Calculations on a (010) slab of AgCdZnTe3 (silver cadmium zinc telluride) in C2/m with r2SCAN+rVV10 yield a vacuum work function of 5.15 eV.

With DFT (r2SCAN), we obtain for a (112) slab of HfNiP (hafnium nickel phosphide) in Pnma (without spin polarization) a vacuum work function of 4.19 eV.

With DFT (r2SCAN), we obtain for the (11-20) surface of covellite CuS in P63/mmc a vacuum work function of 5.47 eV.

With DFT (r2SCAN), we obtain for a (101) slab of Cu3Se2 (copper selenide) in Imma a vacuum work function of 5.19 eV.

Calculations on a (102) slab of Ba-Mg-Ga compound BaMg4Ga in Pmma with DFT (r2SCAN) yield a vacuum work function of 3.01 eV.

Calculations on a (20-21) slab of La-Co-Pt compound LaCo3Pt2 in P6/mmm with DFT (r2SCAN) yield a vacuum work function of 3.67 eV.

Calculations on a (011) slab of Ta-Pt-Zn compound Ta4PtZn2 in Cmmm with DFT (r2SCAN) yield a vacuum work function of 4.22 eV.

With DFT (r2SCAN), we obtain for a (131) slab of LuTa5C6 (lutetium tantalum carbide) in C2/m a vacuum work function of 3.27 eV.

Calculations on a (201) slab of Y-Au compound YAu3 in Pmmn with DFT (r2SCAN) yield a vacuum work function of 4.08 eV.

Experimentally, Bi (R-3m) has a work function of 4.31 eV (298 K, photoelectric). With r2SCAN+rVV10, we obtain for the (01-12) surface of rhombohedral Bi in R-3m a vacuum work function of 4.10 eV.

With DFT (r2SCAN), we obtain for a (201) slab of PdRuO4 (palladium ruthenium oxide) in Cmmm a vacuum work function of 6.19 eV.

With DFT (r2SCAN), we obtain for a (105) slab of Ti-Hg compound TiHg2 in I4/mmm a vacuum work function of 4.20 eV.

Calculations on a (221) slab of Zr-Ga-Al compound ZrGaAl2 in P4/mmm with DFT (r2SCAN) yield a vacuum work function of 4.15 eV.

With DFT (r2SCAN), we obtain for the (001) surface of Ta4HgBi2 in I4/mmm a vacuum work function of 4.40 eV.

Calculations on a (11-22) slab of Mg-Zr-Rh compound MgZrRh2 in P6_3/mmc with DFT (r2SCAN) yield a vacuum work function of 3.80 eV.

Calculations on a (221) slab of Mn-Ni-Pd compound Mn2NiPd5 in Cmmm with DFT (r2SCAN) yield a vacuum work function of 4.59 eV.

With DFT (r2SCAN), we obtain for a (0001) slab of GaTa3Se6 (gallium tantalum selenide) in P6_322 a vacuum work function of 4.74 eV.

Calculations on a (01-11) slab of Y-Pt-Ga-Pb compound Y2Pt4GaPb in P-3m1 with DFT-PBEsol yield a vacuum work function of 3.34 eV.

With DFT (r2SCAN), we obtain for a (20-21) slab of Tc-Ni compound Tc3Ni in P6_3/mmc (without spin polarization) a vacuum work function of 4.86 eV.

Calculations on the (111) surface of Co23B6 in Fm-3m with DFT (r2SCAN) yield a vacuum work function of 4.53 eV.

Calculations on a (001) slab of Sc-Tc compound Sc2Tc in I4/mmm with DFT (r2SCAN) yield a vacuum work function of 3.03 eV.

Calculations on a (021) slab of Zr-Au-Al compound Zr2Au3Al4 in Cmce with DFT (r2SCAN) yield a vacuum work function of 4.53 eV.

With DFT (r2SCAN), we obtain for a (151) slab of Fe-Ni-Pd compound FeNi2Pd3 in Cmmm a vacuum work function of 4.62 eV.

With DFT (r2SCAN), we obtain for the (151) surface of YPd5Ag4 in Cmmm a vacuum work function of 4.32 eV.